{"compound": "HgMgS3Zn", "space_group": "Cm", "method": "PET-OMAD-S (machine-learned potential)", "Voigt–Reuss–Hill shear modulus [GPa]": 20.28, "aggregate Young's modulus Y (VRH) [GPa]": 54.92, "Poisson's ratio νH in the Hill approximation": 0.354, "polycrystalline longitudinal elastic wave velocity vl [km s⁻¹]": 4.313, "polycrystalline shear wave velocity [km s⁻¹]": 2.050, "ΘD (elastic) [K]": 244.4}
{"compound": "MoN2Zn", "space_group": "P6_3/mmc", "method": "PBEsol", "Voigt–Reuss–Hill shear modulus [GPa]": 114.2, "aggregate Young's modulus Y (VRH) [GPa]": 301.3, "stiffness matrix element C11 [GPa]": 532.8, "stiffness matrix element C12 [GPa]": 202.3, "stiffness matrix element C13 [GPa]": 139.0}